Compound	Space group	Case	Functional	Remark	Result
gaseous SbH2(SiMe3)	-	name: dihydrido(trimethylsilyl)antimony	ωB97X-D3(BJ)	-	r(Sb-H) (center to ligand) 1.704 Å; distance between Sb and Si 2.544 Å; angle between two Sb–H bonds 92 °; H–Sb–Si interatomic angle 92 °
gaseous ScMe⁻	-	doublet, anion of: methylscandium	ωB97X-D3(BJ)	-	zero-point energy correction 0.861 eV; lowest vibrational frequency in the harmonic approximation 187 cm⁻¹; harmonic wavenumber of the highest-frequency mode 3034 cm⁻¹
Si(111), H-capped at every top Si atom, with Br in place of 2.6 H per nm²	-	removal of one surface atom as SiBr(g), surface unit cell of 1.15 nm²	RPBE//r2SCAN+rVV10	not checked against measurements; an upper bound	lowest removal energy found among the sites, with any ligands supplied by the surface 5.17 eV
alpha-quartz silica	P3221, no. 154	Mg-vacancy pair (MgSi–VO), charge -1, spin 1/2, about C1 symmetry, nucleus: O with 2 Si at 1.61 Å, 1.61 Å from the atom with the most spin	DFT-HSE06	-	¹⁷O principal hyperfine coupling constant (smallest in magnitude) -71.4 MHz; oxygen-17 hyperfine interaction tensor eigenvalue with the middle absolute value -72.2 MHz; oxygen-17 hyperfine interaction tensor eigenvalue farthest from zero -96.0 MHz; core correction A1c to the ¹⁷O Fermi-contact hyperfine coupling 4.83 MHz
A15 Mo3Ge	-	geometry optimized at the r²SCAN level	LAK	-	mean Fermi velocity vF 6.61 ×10⁵ m/s
Cu2O	Pn-3m	interstitial H	r2SCAN with HSE06 band edges	-	max. stable charge state q 1 e; lowest stable net charge -1 e
surface step HCOOH* + F* → HCOO* + HF* on the (111) face of iridium	-	-	r2SCAN+rVV10//rev-vdW-DF2	not checked against measurements	ΔE_rxn (species adsorbed separately) -0.54 eV
Ru (ruthenium)	Fm-3m, no. 225	intrinsic stacking fault on (111), normal strain of −3% across the plane (negative = compressive), σ⊥ held at the resulting value and its work included	PBEsol on r2SCAN geometries	not checked against measurements	fault energy per unit area -796 mJ/m²
hydroxylated α-Al2O3(0001), with 15.3 bridging OH per nm²	-	reaction O-H* + Zr(NMe2)4 → O-Zr(NMe2)3* + HNMe2 (first ligand exchange), 1.37 nm² cell	HSE06-D3(BJ)//r2SCAN+rVV10	not checked against measurements; includes a rearrangement after desorption	E_des of the gaseous product -0.26 eV
4H-silicon carbide	-	P-O pair (P_{Si}–O_{i}), 4H polytype, charge 0, spin 1/2, on the hexagonal site of Si, about Cs symmetry, nucleus: C with 1 P at 1.83 Å and 3 Si at 1.84 to 1.90 Å, 1.83 Å from the atom with the most spin	DFT-HSE06	this charge is never the stable one	isotropic ¹³C hyperfine coupling constant 65.8 MHz; dipolar ¹³C hyperfine coupling constant T (A∥ = a_iso + 2T) 5.94 MHz; net unpaired spin inside the atomic Voronoi polyhedron 0.072 electrons; PAW-sphere s spin population of the atom 0.010 electrons; integrated p spin density inside the atomic PAW sphere 0.029 electrons
perovskite phase of CaZrO3	-	(110)-oriented film under 0% biaxial strain, space group P-1, pseudocubic setting with a ≤ b	r2SCAN+rVV10	this method missed its lab check; r2SCAN+rVV10 missed a lab check of how strain shifts anatase's soft mode	soft-mode frequency along the a axis 86 cm⁻¹; b-axis soft-mode frequency 179 cm⁻¹; soft-mode frequency along the c axis 179 cm⁻¹; relative weight of the soft mode in the phonon part of the permittivity (E ∥ a) 0.65; soft-mode dielectric strength normalised to the sum over all polar phonons (E ∥ b) 0.14; fraction of the c-axis ionic permittivity due to the soft mode 0.14
zinc blende boron phosphide	-	F interstitial (F_{i})	DFT-HSE06	a lower state may be missing; this method missed its lab check	max. stable charge state q 1 e; lowest stable net charge -1 e
amorphous TiO2 with 4.1 OH per nm²	-	reaction O-H* + Ru(EtCp)2 → O-Ru(EtCp)* + EtCpH (Ru(EtCp)2 = bis(ethylcyclopentadienyl)ruthenium) at a full inhibitor layer of aniline (bound by aniline + OH* → C6H6N* + H2O; 2.7 per nm²), 1.46 nm² cell	r2SCAN+rVV10	one patch of a glass that a learned potential made	Bader atomic charge of the H atom taking part in the reaction, at the transition state 0.44 e; Bader atomic charge of the Ru atom taking part in the reaction, at the transition state 0.78 e; Bader atomic charge of the C atom taking part in the reaction, at the transition state -0.21 e
CHNH2 on the (111) surface of rhodium	-	-	RPBE//rev-vdW-DF2	the same calculation in rev-vdW-DF2 missed its lab check	formation energy referenced to gas-phase CH4, NH3 and H2 1.47 eV
second transition state in the aqueous cleavage of the Ti-N bond of Ti(OH)3-NH2 (a cluster model of the oxidised surface of a nitride of Ti) by HO2⁻ (keeping its O-O bond)	-	3 further explicit waters, etchant at 1 mol/L, a path on which the metal first binds the new group; at this point: Ti-N breaks	B3LYP-D4/C-PCM	-	Ti–N(leaving group) distance 3.067 Å; magnitude of the imaginary frequency ν‡ 172 cm⁻¹
dissociation of adsorbed cyclo[CH2CH2CHCHCH] into adsorbed CpH and H on the Hf/N-terminated HfN(100) surface	-	-	harmonic transition-state theory on r2SCAN+rVV10//rev-vdW-DF2	the same calculation in rev-vdW-DF2 missed its lab check on barriers; the program warned about an electronic state	log10 k_fwd (s⁻¹) at 200 °C 1.6; log10 k_fwd (s⁻¹) at 300 °C 3.7; log10 k_fwd (s⁻¹) at 400 °C 5.2; lg(k_rev/s⁻¹) at 300 °C, site-normalised, unit coverages 0.1
O vacancy near the amorphous HfO2/amorphous Al2O3 interface	-	d = 5.1 Å from interface 2 into a-Al2O3, local coordination 3 × Al, EF = EV (a-HfO2), μ ref. O2 molecule	DFT-r2SCAN	one site in one model; not checked against measurements	defect formation energy in charge state 0 6.44 eV
gas-phase reaction Al3H3(CH3)6 → 3 AlH(CH3)2	-	-	r2SCAN-D4//PBE0-D3(BJ)	not checked against measurements	Δ_dissH(298 K) 258.8 kJ/mol
reaction Ge(OH)(g) + e⁻ → Ge⁺(g) + OH⁻(g) + e⁻	-	-	B2GP-PLYP-D3(BJ)//ωB97X-D3(BJ)	not checked against measurements	thermodynamic threshold (T = 0 K) 10.21 eV
gaseous MoCpH(CO)3⁺	-	doublet, cation of: tricarbonyl(cyclopentadienyl)hydridomolybdenum	ωB97X-D3(BJ)	-	total Hirshfeld spin population of the C5H5 fragment 0.03; Hirshfeld Nα − Nβ for the terminal H on the central Mo 0.01; minimum Hirshfeld spin population of an individual coordinated CO 0.07; maximum net Hirshfeld spin population (α − β) on one metal-bound CO 0.10
La-doped anatase TiO2 with 2 La substituting for Ti and 1 oxygen vacancy per 8 formula units	-	lowest-energy configuration found, zero stress	DFT-PBEsol	the same calculation in r2SCAN+rVV10 missed its lab check; the rutile cell is probably only metastable; the rutile cell is partly reconstructed; the anatase cell is probably only metastable; the anatase cell is partly reconstructed; these methods wrongly put other TiO2 phases below rutile	energy relative to rutile -123.3 meV per formula unit
bare hexagonal La2O3(0001)	-	reaction Hf(NMe2)4 → Hf(NMe2)3* + NMe2* (dissociative adsorption), surface cell area 1.20 nm²	r2SCAN+rVV10	the saddle may be that of another motion	d(Hf–O) at the TS (bond formed) 1.96 Å; d(N–La) at the TS (bond formed) 2.46 Å; TS bond length of the Hf–N bond that is cleaved 3.59 Å; lower bound on ν_imag at the transition state 50 cm⁻¹
2H-aluminum nitride	-	vacancy-H pair (V_{Al}–H_{i}), charge +1, spin 3/2, about Cs symmetry, nucleus: H with 1 N at 1.02 Å, part of the defect, 2.61 Å from the atom with the most spin	PBEsol on HSE06 geometries	a state with opposed spins is lower; the ground state is unsure	A_iso(¹H) 1.48 MHz; axial component b of the ¹H hyperfine tensor (with A∥ = a + 2b) 1.82 MHz; net unpaired spin inside the atomic Voronoi polyhedron 0.045 electrons
interstitial Ba in amorphous Si3N4	-	charge state 0, ground-state site in each structural model, averaged over models	DFT-r2SCAN	this method missed its lab check; a learned potential made the glass; the guest binds to a flaw of the glass in some cells	distance between Ba and the closest atom 2.56 Å